First-principles data

PBEsol at r²SCAN's lattice run on sphalerite-type CdTe, P incorporated on the Te sublattice, q = -1, point group Td finished: mean P–Cd distance over 4 neighbors of the defect P atom in a 64-site cell with one k-point = 2.517 Å